DFT results

| Formula | Space group | System | Functional | Result | measured |
|---|---|---|---|---|---|
| VRe3N2 | P-6m2 | neutral N vacancy | r²SCAN | net magnetic moment of the vacancy supercell relative to the pristine supercell 0.00 μB | - |
| Hf<sub>2</sub>Be<sub>17</sub> | R-3m, rhombohedral | - | r²SCAN | calculated band gap 0.00 eV | - |
| In2GaAlO6 | P-6m2 | - | r²SCAN | formation energy -2.26 eV per atom | - |
| AlAs | P4<sub>2</sub>/mnm, tetragonal | - | r²SCAN | crystallographic density D<sub>x</sub> 3.53 g cm⁻³; ΔE vs. competing phases 73 meV/atom; E<sub>coh</sub> 3.78 eV per atom | AlAs (F-43m): cohesive energy = 178.9 kcal/mol; AlAs (zincblende, F-43m): density = 3.76 g/cm³ |
| NbGeAs(001) | P4/nmm, tetragonal | slab: large | learned potential, on a structure that it relaxed and DFT didn't | MLIP adsorption energy of H (MLIP-relaxed structure, no DFT relaxation) -0.06 eV | - |
| LiCa3CoO6 | R-3c | - | r²SCAN | net magnetic moment μ 0.18 μ_B/atom | - |
| Ti<sub>11</sub>IrO<sub>24</sub>(31-1) | C2, monoclinic | on: cation | r2SCAN+U | CO adsorption energy at a metal or metalloid cation site -2.41 eV; H<sub>2</sub>O adsorption energy at a metal or metalloid cation site -1.54 eV; adsorption energy difference (CO minus H<sub>2</sub>O) at a metal or metalloid cation site -0.87 eV | - |
| Be<sub>4</sub>Si<sub>3</sub>BC<sub>3</sub>N | P3m1, trigonal | start: r²SCAN | G0W0@r2SCAN | lowest direct r2SCAN+G0W0 bandgap 3.98 eV; difference between the direct and fundamental band gaps (G0W0 from r2SCAN) 2.70 eV | - |